formula  space group  method  volume [Å³ per atom]
CePaS₃  Pnma  r2SCAN meta-GGA  23.4
Y₅Pd₂Bi  I4/mcm  r2SCAN meta-GGA  26.3
KBa₂Nb₃O₁₀  P4/mmm  r2SCAN meta-GGA  15.3
C₆H₂PO₂F₅  P2₁  r2SCAN+rVV10  11.5